DFT results

amorphous Ga2O3, O atom (bonded to 2 Ga; to 3 Ga without the defect; 2.53 Å from the defect) at an O vacancy (charge +2; the missing O was bonded to 3 Ga; nearest metals Ga at 2.4 Å, Ga at 2.5 Å, Ga at 2.7 Å, Ga at 3.1 Å and Ga at 3.7 Å) by LAK on r²SCAN geometries (remark: such values missed their lab check; a learned potential made the glass; includes a lasting rearrangement of the glass) -> C_Q(¹⁷O) 4.66 MHz
amorphous Si2N2O with 1.7 NH2, 3.4 OH and 3.4 NH per nm², etch step (*NH)2(*O)Si(OH) + HCl(g) → (*NH)2SiCl(OH) + *OH (HCl breaking the Si-O back bond), at the Si that starts bonded to O at 1.62, O at 1.66, N at 1.70 and N at 1.73 Å, whose 1.66 Å bond breaks, 1.18 nm² cell by transition-state theory on RPBE//r²SCAN+rVV10 (remark: r2SCAN+rVV10 missed its lab check on barriers; a higher saddle may lie on the way; a proton is already shared or passed in the adsorbed state; its edge-sharing tetrahedra may be unusually reactive; one patch of a glass that a learned potential made; one site of one small amorphous model; the saddle covers only a later part of the step; the surface is metastable, as it has a lower form) -> log₁₀ of the surface reaction rate constant k (s⁻¹) from the adsorbed state at 25 °C -19.0, log₁₀ of the surface reaction rate constant k (s⁻¹) from the adsorbed state at 250 °C -5.2, log₁₀ of the surface reaction rate constant k (s⁻¹) from the adsorbed state at 600 °C 2.2
silanol-terminated SiO2 (α-cristobalite, (101) face) with 4.9 single ≡Si–OH sites per nm², N atom (in C8H17FeN2; bonded to 2 C and Fe; accepting an H bond from O; one of 2 alike) of the adsorbed product of the step O-H* + Fe(iPr-amd)2 → O-Fe(iPr-amd)* + HiPr-amd (iPr-amd = N,N'-diisopropylacetamidinato), 0.61 nm⁻² coverage by r²SCAN ΔSCF on r²SCAN+rVV10 geometries (remark: not checked against measurements; the product may have lower forms; less sure, as electrons probably drifted into a level that the hole pulls down) -> ΔBE(N 1s) vs. gas-phase NH3 (reference N bonded to 3 H) -2.38 eV, final-state relaxation contribution to the N 1s chemical shift from nitrogen bonded to 3 hydrogen atoms in the free NH3 molecule -2.96 eV
bilayer model 2 of a-SiO2 on top of a-InGaZnO4, O atom (bonded to 1 Si at 1.64 Å, 1 In at 2.11 Å and 1 Zn at 2.18 Å; 2.9 Å from the defect's centre; 0.4 Å into the amorphous InGaZnO4 from the interface) at N on O's site with added H (charge 0; 0.6 Å into the amorphous InGaZnO4 from the interface) in a stack by HSE06 ΔSCF (remark: atoms' shifts narrowly missed their lab check; one small model of the interface) -> O 1s binding energy shift with respect to the same atom without the defect -0.09 eV